DFT results

We ran r2SCAN on a vacant O site near the interface of SiO2 on the (001) surface of Si0.5Ge0.5 strained to Si (within a-SiO2, 2.7 Å beyond interface 1, first shell of 2 Si) (remark: one site in one model; shallow levels aren't counted) and found that its stable charge across the gap of Si0.5Ge0.5 is 0.00 e. We ran HSE06 on a Si dangling bond (backed by one Ge, one O and one Si) with added H near the interface of HfO2/SiO2 on Si0.5Ge0.5(001) strained to Si (0.6 Å into the Si0.5Ge0.5 from interface 1, the upper (001) face of Si0.5Ge0.5 against SiO2) (remark: one site in one model; shallow levels aren't counted; a lower structure may be missing) and found that its stable charge across the gap of Si0.5Ge0.5 is 0.00 e.